DFT results

Compound  System  Functional  Quadrupole coupling eQVzz/h of ⁹¹Zr [MHz]  Field-gradient asymmetry η  Net spin on the atom (in its Voronoi cell) [electrons]  Net s spin on the atom (in its PAW sphere) [electrons]  Net p spin on the atom (in its PAW sphere) [electrons]  Net d spin on the atom (in its PAW sphere) [electrons]
monoclinic O2Zr  C substitutional on O neighboring a La substitutional on Zr (CO–LaZr), charge 0, spin 1/2, on the O site with 4 Zr at a mean 2.21 Å, about C1 symmetry, nucleus: Zr with 6 O at 2.03 to 2.22 Å and 1 C at 2.54 Å, 2.54 Å from the atom with the most spin  HSE06  -33.0  0.78  0.061  0.010  0.007  0.025